First-principles data

harmonic transition-state theory on optB88-vdW//rev-vdW-DF2 run on splitting of surface-bound SiH2SiH2 into 2 surface-bound SiH2 fragments on silicon-terminated CoSi2(111) (remark: the same calculation in rev-vdW-DF2 missed its lab check on barriers; no saddle was found on the path) finished: base-10 logarithm of the per-site reverse rate constant in s⁻¹ at 300 °C and unit coverages = 12.3
harmonic transition-state theory on optB88-vdW//rev-vdW-DF2 run on Al(CH3)3Br* + ScBr2* -> Al(CH3)2Br* + Sc(CH3)Br2* on Al/Sc-terminated Al3Sc (111) (remark: the same calculation in rev-vdW-DF2 missed its lab check on barriers; the saddle is only one stage's, and another may be higher; DFT didn't follow the whole path) finished: base-10 logarithm of the per-site reverse rate constant in s⁻¹ at 300 °C and unit coverages = 6.3